DFT results

- Tl5AcS4 in C2/m: r2SCAN+rVV10 first-neighbor distance r(Tl–S) 2.82 angstrom, first-neighbor distance r(Ac–S) 2.96 angstrom